Calculated properties

Sr2GeP2 (P21/c, monoclinic) was studied in r2SCAN+rVV10, where its electron effective mass m* equals 0.57 m_e.
TiAg2Fr2Se4 (C222, orthorhombic) was studied in r2SCAN+rVV10, where its electron effective mass m* equals 0.95 m_e.
CeBa2NaS4 (P2/m, monoclinic) was studied in r2SCAN+rVV10, where its electron effective mass m* equals 0.57 m_e.
Within r2SCAN, RaK4H6 (Cmcm, orthorhombic) is found to have an electron effective mass m* of 0.61 m_e.